Simulation summary

Calculations on the gas-phase reaction SiH3(OtBu) → SiH2 + tBuOH with ωB97M-V//PBE0-D3(BJ) (remark: not checked against measurements) yield a reaction enthalpy at 298 K of 306.3 kJ/mol, a G(products) − G(reactants) at 298 K and 1 bar of 260 kJ/mol, a G(products) − G(reactants) at 500 K and 1 bar of 228 kJ/mol and a G(products) − G(reactants) at 700 K and 1 bar of 196 kJ/mol.
Calculations on gaseous Pt(MeCp)Me3 (name: trimethyl(methylcyclopentadienyl)platinum) with B2GP-PLYP-D3(BJ)//ωB97X-D3(BJ) (remark: not checked against measurements) yield an ionization energy without geometry relaxation of 7.85 eV, an adiabatic ionization energy (AIE) of 7.46 eV, an EA (adiabatic, to the rearranged anion) of 0.08 eV and a vertical detachment energy of the isomerized anion of 2.68 eV.
Calculations on the reaction Ga* + CO(g) → Ga(CO)* at a top Ga atom (originally bonded to 3 F and 2 O) on fluorinated β-Ga2O3(010) with 11.6 F/nm² (surface unit cell of 1.37 nm²) with ωB97M-V//r2SCAN+rVV10 (remark: not checked against measurements; the surface is metastable, as it has a lower form) yield a reaction energy of the ligand's uptake of -0.71 eV.
With PBEsol on rescaled r2SCAN geometries, we obtain for O_{i} in TiN (#225) (most favorable position, O surrounded by 4 Ti and 4 N atoms, supplied by H2O decomposition with H2 evolution) (remark: not checked against measurements) a solution energy without ZPE correction of 4.86 eV and a ΔE_sol (with r2SCAN ZPE correction) of 4.69 eV.
With PBE0-D3(BJ)//ωB97X-D3(BJ), we obtain for the gas-phase dissociative ionization e⁻ + AlMe(iPr) → AlMe⁺ + iPr + 2 e⁻ (remark: not checked against measurements) a thermochemical threshold Eth(0 K) of 9.12 eV.
With hybrid DFT (HSE06), we obtain for Al on Ti's site in tetragonal SrTiO3 (I4/mcm) (charge 0, spin 1/2, about C1 symmetry, nucleus: O with 2 Ti at 1.91 to 2.04 Å and 2 Sr at 2.65 to 2.73 Å, 2.72 Å from the atom with the most spin) (remark: this charge is never the stable one; some of the distortion may be the host's own) a ¹⁷O principal hyperfine coupling constant (smallest in magnitude) of 1.42 MHz, a principal component of A(¹⁷O) with the second-largest magnitude of 1.64 MHz, a ¹⁷O HFC principal value Aii (greatest in magnitude) of -27.3 MHz and a core-polarization contribution to the ¹⁷O isotropic hyperfine coupling constant of 8.31 MHz.
Calculations on an O atom (bonded to 3 In and 1 Zn; 2.52 Å from the defect) at interstitial H (charge -1; as H on metal; nearest metals Zn at 1.8 Å, In at 2.0 Å, Zn at 2.1 Å, Ga at 3.1 Å and Ga at 3.4 Å) in amorphous InGaZnO4 (cooled at 3 K/ps) with LAK on r2SCAN geometries (remark: such values missed their lab check; a learned potential made the glass; usually not the lowest form at this charge; includes a lasting rearrangement of the glass) yield a ¹⁷O C_Q of -0.89 MHz.
With rev-vdW-DF2, we obtain for atomic Cl adlayer on Al-terminated RuAl(100) (1.07 nm² surface supercell) a WF at 0.9 per nm² of 4.09 eV, an average Bader charge per adsorbate at a coverage of 0.9 nm⁻² of -0.87 e, a WF at 3.7 per nm² of 5.47 eV, an average Bader charge per adsorbate at a coverage of 3.7 nm⁻² of -0.84 e, a WF at 5.6 per nm² of 5.76 eV and an average Bader charge per adsorbate at a coverage of 5.6 nm⁻² of -0.82 e.
Calculations on the aqueous cleavage of the Si-Si bond of SiF-Si under the dimer of a nine-atom cage cut from Si(100) and capped with H (a cluster model of silicon) by HF2⁻ (3 further explicit waters, etchant at 1 mol/L, associative path) with ωB97M-V/SMD//B3LYP-D4 (remark: this method missed its lab check; in ωB97M-V/SMD it lies below a neighboring minimum, so is no barrier from that side) yield a free energy of TS4 (2 hydrogen transfers) relative to the isolated reactants at 25 °C of 40.9 kJ/mol.
Calculations on the gas-phase ion-pair formation e⁻ + InCl(NH2) → In(NH2)⁺ + Cl⁻ + e⁻ with CCSD(T)//ωB97X-D3(BJ) (remark: not checked against measurements) yield a thermochemical threshold Eth(0 K) of 6.58 eV.
With PW6B95-D3(BJ)//ωB97X-D3(BJ), we obtain for the product complex for the gas-phase ligand-exchange reaction In(CH3)3 + AlI3 → In(CH3)2I + Al(CH3)I2 (calculated as a singlet) (remark: not checked against measurements) a H(298 K) − ΣH(free reactants, 298 K) of -170.2 kJ/mol.
Calculations on Hf0.5Zr0.5O2:Ce (Pca2₁, Ce on 12.5% of cation sites) ((111) film, +2% biaxial strain, Hf14Zr14Ce4O64 SQS cell, single domain, axis 1 = long axis, axis 3 ∥ P (fluorite reference)) with DFT (LDA) (remark: not checked against measurements) yield an effective piezoelectric coefficient d33,f of a clamped film along the film normal of -0.42 pm/V.
Calculations on a single Ru adatom on one layer of pseudomorphic Rh on Ru(0001) with DFT (PBEsol) (remark: the same calculation in r2SCAN+rVV10 missed its lab check on metal adatoms; the added element's arrangement is assumed) yield an E_ads (vs. isolated atom, negative = bound) of -5.290 eV.
With DFT (r2SCAN), we obtain for Fe_{In} in bixbyite In2O3 (ground-state structure at each charge state q) (remark: not checked against measurements) a trap level Et − Ev (1+/0) of 0.69 eV, a pressure coefficient of the energy separation from the VBM up to the (+1/0) level of 6 meV/GPa and a pressure coefficient of the depth of the (+1/0) charge transition level below the conduction band edge of 28 meV/GPa.
Calculations on a free-standing Hf0.5Zr0.5O2 slab (parent phase: polar orthorhombic Pca21, orientation: (111), cation layers: 5) (polarization along c, Hf and Zr on alternating planes, (1×2) surface cell of 91 Å² with 1 OH⁻ bound to the positive side and 1 H⁺ to the negative side) with r2SCAN+rVV10 (remark: not checked against measurements; sensitive to the arrangement of H; the k-mesh can miss a band edge) yield an IP of the P+ surface of 5.98 eV, an ionisation potential at the negatively polarised face of 6.69 eV, an EA of the positively polarized surface of 2.45 eV, an EA of the negatively polarized surface of 3.16 eV and a calculated band gap Eg (counting any surface states) of 3.53 eV.
With ωB97M-V//ωB97X-D3(BJ), we obtain for the gas-phase dissociation HfOBr2⁺ → HfBr2 + O⁺ (remark: not checked against measurements; spin-contaminated) a ΔE of dissociation at 0 K of 10.74 eV.
Calculations on B at the coincidence interface of Mo(110) with N-terminated WC-type TaN(0001) (one solute atom per 1.05 nm², matched at 15:14 surface cells, rotated by 0.4°, TaN strained by 1.4% and -0.7%) with RPBE (remark: the same calculation in r2SCAN missed its lab check; an idealized interface, with no sites tried inside the TaN; the fracture surfaces are metastable) yield a Rice-Wang strengthening energy per solute atom (positive = strengthening, negative = embrittling), solute remaining on the TaN surface of -1.10 eV.
Calculations on NH3* + Br* → NH2* + HBr* on Si-terminated C54-TiSi2(111) with RPBE//rev-vdW-DF2 (remark: not checked against measurements) yield a ΔE_rxn (species adsorbed separately) of 0.77 eV.
With RPBE//rev-vdW-DF2, we obtain for CH adsorbed on the Si-precovered (13.0 nm⁻²), Ni/Si-terminated (111) surface of NiSi (1.16 nm² surface supercell) (remark: the same calculation in rev-vdW-DF2 missed its lab check on clean surfaces) a formation energy ΔEf with respect to gaseous CH4 and H2 of 1.36 eV and a change in adsorption energy relative to the clean surface (positive = weaker binding) of 0.06 eV.
Calculations on the etch step (*O)2SiF2 + CH3F(g) → (*O)SiF3 + *OCH3 (CH3F breaking the Si-O back bond; once the site has reacted with 1 HF) on OH-terminated amorphous SiO2 (4.1 OH nm⁻²) (Si site with initial bond lengths Si-F 1.57, 1.58 Å and Si-O 1.60, 1.61 Å, breaking the 1.61 Å bond, 1.45 nm² cell) with HSE06-D3(BJ)//r2SCAN+rVV10 (remark: r2SCAN+rVV10 missed its lab check on barriers; one patch of a glass that a learned potential made; one site of one small amorphous model; the surface is metastable, as it has a lower form) yield a reaction barrier measured from the adsorbed initial state of 2.56 eV, an energy of the transition state with respect to the infinitely separated reactants of 2.20 eV, an activation energy of the reverse reaction of 2.60 eV and an effective activation energy Ea,eff (greatest rise from any state to any later state) of 2.56 eV.
Calculations on Os_{i} in diamond cubic Si (#227) (charge -1, spin 1/2, about D2d symmetry, nucleus: Si with 4 Si at 2.35 to 2.36 Å, 5.95 Å from the atom with the most spin, mean of 4 alike) with hybrid DFT (HSE06) (remark: the isotropic part lacks core polarization) yield a ²⁹Si isotropic hyperfine coupling constant of 3.64 MHz and a ²⁹Si anisotropic hyperfine parameter b (with A∥ = a + 2b) of -0.22 MHz.
Calculations on Sn on Al's site at the intrinsic stacking fault on (111) in AlP (F-43m) (charge +1) with HSE06 on r2SCAN geometries (VASP) (remark: not checked against measurements; uncertain by about 0.005 eV from the potential step across the fault) yield a dopant segregation energy at the site closest to the fault plane, taken from the side of the polar fault with the lower dopant energy, negative values meaning segregation is favored of 0.039 eV and a minimum segregation energy over sites near the planar fault, for the side of the polar fault on which the defect has the lower energy, negative if bound to the fault of 0.019 eV.
Calculations on the gas-phase reaction CH3CH(CH3)NCCHNC(CH3)CH3 → CH3C(CH3)NCHCN + CH3CHCH3 with ωB97M(2)//PBE0-D3(BJ) (remark: not checked against measurements) yield a reaction enthalpy at 298 K of 190.0 kJ/mol.
With RPBE//rev-vdW-DF2, we obtain for Ti(CH3CH(CH3)O) adsorbed on Si/Ti-terminated Ti5Si3(0001) (remark: the same calculation in rev-vdW-DF2 missed its lab check; its magnetic state may differ from rev-vdW-DF2's; the program warned about an electronic state) a formation energy relative to Ti(s), CH4(g), H2O(g) and H2(g) of 1.04 eV.
With rev-vdW-DF2, we obtain for CHOH* → CH* + OH* on Co/Si-terminated CoSi2(110) a C-O bond length in the transition state (breaking bond) of 1.98 Å, a TS imaginary mode frequency with a frozen slab (absolute value) of 322 cm⁻¹, a net atomic Bader charges summed over the adsorbate in the transition state of -1.37 e and a ZPE correction to Ea,fwd of -0.08 eV.
Calculations on interstitial N paired with Si substituting for Cu in Cu (#225) (cell with 108 lattice sites, defect–defect distance 4.04 Å, 1 bridging host atom, N 6-fold coordinated to Cu) with PBEsol on rescaled r2SCAN geometries (remark: not checked against measurements; may not be converged with the k-mesh) yield an Eb (positive if bound) of 0.003 eV.
With r2SCAN+rVV10, we obtain for Ba-doped tetragonal (P42/nmc) HfO2 with Ba on 3.12% of cation sites and compensating vacancies on 1.56% of O sites (unstressed, disorder represented by a single Hf31BaO63 quasirandom cell) (remark: not checked against measurements; the tetragonal cell is distorted, and is tetragonal only on average) a calculated band gap Eg (counting any defect levels) of 4.81 eV.
With rev-vdW-DF2, we obtain for Ni adsorbed on free-standing single-layer h-BN (remark: not checked against measurements) a zero-charge defect formation energy, bulk fcc nickel reservoir of 3.73 eV.
Calculations on the TiSi(210) surface reaction SiHBr3* → SiHBr2* + Br* (Si-terminated slab, cell edges b < c < a) with harmonic transition-state theory on RPBE//rev-vdW-DF2 (remark: it probably has a faster way to split) yield a log10 of the forward rate constant in s⁻¹ at 200 °C of 10.9, a log10 of the forward rate constant in s⁻¹ at 300 °C of 11.2, a log10 of the forward rate constant in s⁻¹ at 400 °C of 11.4, a lg(k_rev/s⁻¹) at 300 °C, site-normalised, unit coverages of 4.8 and a log10 of the reaction probability per incident gas molecule at 300 °C of -2.0.
Calculations on R3m InGaZnO4 with 25% of the Zn atoms replaced by Hf (3.1×10²¹ cm⁻³) (periodically doped crystal, Ga and Zn segregated by layer, neutral dopants, cell held at the pristine r2SCAN size and shape, no spin-orbit interaction) with DFT (r2SCAN) (remark: not checked against measurements; the valence band edge is ill-defined) yield an Ev(doped) − Ev(undoped) for the lowest sublevel of the split edge of -2.369 eV, a weight of the lowest split VBM level in the spectral function of 9 %, a doping shift ΔEv of the second-lowest-energy component of the split VB edge of -1.140 eV, a weight of the second-lowest split VBM level in the spectral function of 22 %, a shift on doping of the third-lowest level into which the valence band edge splits of -0.503 eV and a spectral weight of the third-lowest level into which the valence band edge splits of 30 %.
Calculations on the gas-phase dissociative ionization e⁻ + SiH2(NEtMe) → SiH2⁺ + NEtMe + 2 e⁻ with CCSD(T)//ωB97X-D3(BJ) (remark: not checked against measurements) yield a thermochemical threshold Eth(0 K) of 12.05 eV.
With r2SCAN+rVV10, we obtain for a cell of 8 TiO2 units in the α-PbO2 structure with 1 Ti exchanged for Sc and 1 O for F (minimum-energy configuration among those examined, symmetry P1, at zero applied stress) (remark: not checked against measurements; the α-PbO2-type cell's phonons weren't tested) an average distance from Ti to its bonded neighbors of 1.936 Å, an effective number of neighbours coordinating titanium of 5.4, an average distance from Sc to its bonded neighbors of 2.063 Å and an effective number of neighbours coordinating scandium of 5.9.